HgZnS2 (space group P3m1, No. 156), biaxially strained by -3.6% in the (0001) plane by HSE06@PBE => computed minimum direct band gap 1.323 eV
Mg4Cr2O7 (space group Cmce, No. 64) by r2SCAN => largest local spin magnetic moment μ_spin 2.810 Bohr magnetons
MgO, sheet by RPBE => VBM depth below vacuum 4.8 eV
ScInO3 (space group P63/mmc, No. 194) by PET-MAD-S 1.6 (machine-learned potential) => cell volume per atom 13 Å^3/atom